First-principles data

formula & space group & case & method & bulk modulus [GPa] \\
\hline
SnGeS4 & I-4 & 1 + 1 superlattice & r2SCAN & 19 \\